{"formula": "hexagonal gallium nitride", "case": "iron–vacancy complex (Fe_Ga–V_N), charge +1, spin 5/2, about Cs symmetry, nucleus: Ga with 3 N at 1.93 to 1.94 Å, 3.21 Å from the atom with the most spin, mean of 2 alike", "xc": "PBEsol on HSE06 geometries", "e²qQ/h for ⁶⁹Ga [MHz]": 48.0, "spin density integrated over the atom's Voronoi cell [electrons]": 0.054}